Computed values

| Compound | Space group | Theory | Computed energy gap [eV] |
|---|---|---|---|
| Al2CdTe4 | P-42m | HSE06 | 2.2 |
| FeC6Sn2N6 | P-3 | SOGGA11 | 3.7 |